D019 InTi3 (P6_3/mmc); LDA; electronic density of states near the Fermi level (within about 0.4 eV) 1.321 states/eV per atom
hafnium telluride Hf3Te2 (I4/mmm); LDA; electronic density of states near the Fermi level (within about 0.4 eV) 0.593 states/eV per atom
Ta4Rh3Au intermetallic (I4/mmm); PBEsol; electronic density of states near the Fermi level (within about 0.4 eV) 0.740 states/eV per atom; Hill-averaged shear modulus G_H 95.78 GPa; E_VRH 255.0 GPa; highest Γ-point phonon frequency of the simulation cell 224.4 1/cm; alloy formation enthalpy from the P4/mmm parent compounds TaRh and TaAu 5.354 meV/atom; VRH Poisson's ratio 0.331
half-Heusler PtMgSb; LDA; electronic density of states near the Fermi level (within about 0.4 eV) 0.427 states/eV per atom